Calculations on Ir3Li (Imm2, No. 44) ((110) single crystal, in-plane transport perpendicular to [001], fully diffuse surface scattering (p = 0)) with r²SCAN + a Boltzmann size-effect model (remark: not checked against measurements; its bulk resistivity comes from a calculation that missed its lab check) yield a resistivity at 295 K for a film thickness of 5 nm of 33.3 μΩ cm, a resistivity at 295 K for a film thickness of 10 nm of 27.4 μΩ cm and a resistivity at 295 K for a film thickness of 20 nm of 24.4 μΩ cm.
With r²SCAN + a Boltzmann size-effect model, we obtain for GaPtSc (Pnma, No. 62) ((001) single crystal, in-plane transport perpendicular to [010], fully diffuse surface scattering (p = 0)) (remark: not checked against measurements; its bulk resistivity comes from a calculation that missed its lab check) a resistivity at 295 K for a film thickness of 5 nm of 27.2 μΩ cm, a resistivity at 295 K for a film thickness of 10 nm of 24.6 μΩ cm and a resistivity at 295 K for a film thickness of 20 nm of 23.2 μΩ cm.